Calculated properties

low-density non-crystalline InGaZnO₄ (mass density 5.24 g/cm³), O atom (bonded to 2 In and 2 Zn at 1.95 to 2.18 Å), defect-free, quenched sample 6 / LAK on r²SCAN geometries (remark: such values missed their lab check; a learned potential made the glass) / ¹⁷O C_Q: 2.64 MHz